First-principles data

Q: What does anisotropic Eliashberg theory in r²SCAN give for La4Sb3 [I4/mmm]?
A: The Tc within anisotropic Migdal-Eliashberg theory at the r2SCAN level is 7.2 K.
When La4Sb3 (anti-Th3P4 type, I-43d) is measured, the superconducting temperature is 0.25 K.

Task: estimate the anisotropic Eliashberg theory in r²SCAN result for Ti4Nb5Re [P4/m].
Answer: Tc within anisotropic Migdal-Eliashberg theory at the r2SCAN level 11.6 K

Task: estimate the anisotropic Eliashberg theory in r²SCAN result for PdCdAs [I4/mmm].
Answer: Tc within anisotropic Migdal-Eliashberg theory at the r2SCAN level 0.0 K

Task: estimate the anisotropic Eliashberg theory in r²SCAN result for AuCu3-type LaSn3.
Answer: Tc within anisotropic Migdal-Eliashberg theory at the r2SCAN level 6.5 K
Measurements on LaSn3 (Pm-3m) find a superconducting temperature of 6.4 K.

Q: What does anisotropic Eliashberg theory in r²SCAN give for HfTa2Nb5 [P4/mmm]?
A: The Tc within anisotropic Migdal-Eliashberg theory at the r2SCAN level is 16.8 K.

Q: What does anisotropic Eliashberg theory in r²SCAN give for TiNb2C3 [P-3m1]?
A: The Tc within anisotropic Migdal-Eliashberg theory at the r2SCAN level is 9.5 K.

Q: What does anisotropic Eliashberg theory in r²SCAN give for Y2NbRu2 [Fdd2]?
A: The Tc within anisotropic Migdal-Eliashberg theory at the r2SCAN level is 6.1 K.

Task: estimate the anisotropic Eliashberg theory in r²SCAN result for Sr3AuSn3 [C2/m].
Answer: Tc within anisotropic Migdal-Eliashberg theory at the r2SCAN level 0.0 K